{"formula": "tetragonal AgAuPd2In8", "sg": "P422", "xc": "DFT-r2SCAN", "remark": "doubtful: it includes the strain energy of another functional's geometry", "formation energy [eV/atom]": -0.27}
{"formula": "orthorhombic Si4C", "sg": "Imma", "xc": "PET-MAD-S 1.6 (machine-learned potential)", "formation energy [eV/atom]": 0.49}
{"formula": "rhombohedral Sc2Al3In3O12", "sg": "R3", "xc": "MACE-MPA-0 (machine-learned potential)", "formation energy [eV/atom]": -2.68}
{"formula": "Ba2ScTaO6", "sg": "Pmm2", "xc": "SCAN", "remark": "doubtful: it includes the strain energy of another functional's geometry", "formation energy [eV/atom]": -3.49}